Simulation summary

Formula & Symmetry & Theory & Result \\
\hline
(NH₄)₂VOF₄ & Pna2₁, no. 33 & r2SCAN+U+rVV10 & nearest-neighbour N–H distance 1.02 Å; nearest-neighbour V–O distance 1.62 Å; nearest-neighbour H–F distance 1.71 Å; nearest-neighbour V–F distance 1.90 Å \\
NaBe2GaCl6 & C2/c & r²SCAN & nearest-neighbour Be–Cl distance 1.98 Å; nearest-neighbour Na–Cl distance 2.73 Å; nearest-neighbour Ga–Cl distance 2.93 Å \\
KSr₂TcO₅ & Immm, no. 71 & r²SCAN & nearest-neighbour Tc–O distance 1.93 Å; nearest-neighbour Sr–O distance 2.45 Å; nearest-neighbour K–O distance 2.98 Å \\
WRuIr6 & P4/mmm & r²SCAN & first-neighbor distance r(Ir–Ir) 2.72 Å; nearest-neighbour Ru–Ir distance 2.72 Å; nearest-neighbour W–Ir distance 2.72 Å \\
Zr₆MnSb₂ & P6̄2m, no. 189 & r²SCAN & nearest-neighbour Zr–Mn distance 2.66 Å; nearest-neighbour Zr–Sb distance 3.00 Å \\
PtInSb & P4/nmm, no. 129 & r²SCAN & nearest-neighbour Pt–Sb distance 2.80 Å; nearest-neighbour Pt–In distance 2.81 Å \\
YIr₂Al₂ & I4/mmm, no. 139 & r²SCAN & nearest-neighbour Ir–Al distance 2.51 Å; nearest-neighbour Y–Ir distance 3.08 Å \\
TaCoGa & P6̄m2, no. 187 & r²SCAN & nearest-neighbour Co–Ga distance 2.40 Å; nearest-neighbour Ta–Co distance 2.78 Å \\
NiRh₆Al₅ & Cmmm, no. 65 & r²SCAN & nearest-neighbour Rh–Al distance 2.54 Å; nearest-neighbour Ni–Rh distance 2.58 Å \\
Ba & Fddd, no. 70 & r²SCAN & first-neighbor distance r(Ba–Ba) 4.32 Å \\
H10B2N2 & Pc & r2SCAN+rVV10 & nearest-neighbour N–H distance 1.02 Å; nearest-neighbour H–B distance 1.21 Å \\
Mg₄ZrNb₃N₈ & R3̄m, no. 166 & r²SCAN & nearest-neighbour Nb–N distance 2.17 Å; nearest-neighbour Mg–N distance 2.20 Å; nearest-neighbour Zr–N distance 2.20 Å \\
La₂Ga₆Al & P3̄m1, no. 164 & r²SCAN & first-neighbor distance r(Ga–Ga) 2.64 Å; nearest-neighbour Ga–Al distance 2.69 Å; nearest-neighbour La–Ga distance 3.23 Å \\
BaCu2Si3 & Cmcm & r²SCAN & first-neighbor distance r(Si–Si) 2.29 Å; nearest-neighbour Cu–Si distance 2.39 Å; nearest-neighbour Ba–Si distance 3.24 Å \\
TlLaTiO₄ & P4/nmm, no. 129 & r2SCAN+rVV10 & nearest-neighbour Ti–O distance 1.76 Å; nearest-neighbour La–O distance 2.37 Å; nearest-neighbour Tl–O distance 2.75 Å \\
Y₂ScAs₂ & P4/mbm, no. 127 & r²SCAN & nearest-neighbour Y–As distance 2.85 Å; nearest-neighbour Sc–As distance 2.86 Å \\
SrAg₂ & P6/mmm, no. 191 & r²SCAN & first-neighbor distance r(Ag–Ag) 2.75 Å; nearest-neighbour Sr–Ag distance 3.42 Å \\
ScMgRhSn & F-43m & r²SCAN & nearest-neighbour Mg–Sn distance 2.85 Å; nearest-neighbour Sc–Mg distance 2.85 Å; nearest-neighbour Sc–Rh distance 2.85 Å \\
NpH3F9 & Cc & r2SCAN+rVV10 & nearest-neighbour H–F distance 0.97 Å; nearest-neighbour Np–F distance 1.98 Å \\
CaMgZn₂Ga₂ & P3̄m1, no. 164 & r²SCAN & nearest-neighbour Zn–Ga distance 2.50 Å; nearest-neighbour Mg–Zn distance 2.91 Å; nearest-neighbour Ca–Ga distance 3.18 Å \\
V₈Cr₂Ir & C2/m, no. 12 & r²SCAN & nearest-neighbour V–Cr distance 2.49 Å; first-neighbor distance r(V–V) 2.51 Å; nearest-neighbour V–Ir distance 2.57 Å \\
NaBaScCl6 & P-31c & r2SCAN+rVV10 & nearest-neighbour Sc–Cl distance 2.49 Å; nearest-neighbour Na–Cl distance 2.74 Å; nearest-neighbour Ba–Cl distance 3.07 Å \\
KPbBiSe₃ & P2₁/m, no. 11 & r2SCAN+rVV10 & nearest-neighbour Pb–Se distance 2.93 Å; nearest-neighbour Bi–Se distance 2.95 Å; nearest-neighbour K–Se distance 3.23 Å \\
LiScGeS₃ & P2₁/m, no. 11 & r2SCAN+rVV10 & nearest-neighbour Ge–S distance 2.40 Å; nearest-neighbour Sc–S distance 2.56 Å; nearest-neighbour Li–S distance 2.61 Å \\
Ti₄Nb₃In & P4/mmm, no. 123 & r²SCAN & nearest-neighbour Ti–Nb distance 2.81 Å; nearest-neighbour Ti–In distance 2.90 Å \\
RbBrF₂ & R3̄m, no. 166 & r²SCAN & nearest-neighbour Br–F distance 1.98 Å; nearest-neighbour Rb–F distance 2.83 Å \\
CuGa₃Cr₈Se₁₆ & P4̄m2, no. 115 & r²SCAN & nearest-neighbour Cu–Se distance 2.43 Å; nearest-neighbour Ga–Se distance 2.45 Å; nearest-neighbour Cr–Se distance 2.52 Å \\
SrPt₂In₇ & I4/mmm, no. 139 & r²SCAN & nearest-neighbour Pt–In distance 2.77 Å; nearest-neighbour Sr–In distance 3.25 Å \\
Ca₄PdN & C2/c, no. 15 & r²SCAN & nearest-neighbour Ca–N distance 2.40 Å; nearest-neighbour Ca–Pd distance 2.84 Å \\
Cs2CrVBr6 & C2/m & r2SCAN+U+rVV10 & nearest-neighbour Cr–Br distance 2.57 Å; nearest-neighbour V–Br distance 2.64 Å; nearest-neighbour Cs–Br distance 3.72 Å \\
CaMg6Ga6 & Immm & r²SCAN & first-neighbor distance r(Ga–Ga) 2.75 Å; nearest-neighbour Mg–Ga distance 2.80 Å; first-neighbor distance r(Mg–Mg) 2.90 Å; nearest-neighbour Ca–Mg distance 3.34 Å \\
Y₂Ni₂Ga & Cmmm, no. 65 & r²SCAN & first-neighbor distance r(Ni–Ni) 2.40 Å; nearest-neighbour Ni–Ga distance 2.65 Å; nearest-neighbour Y–Ni distance 2.80 Å \\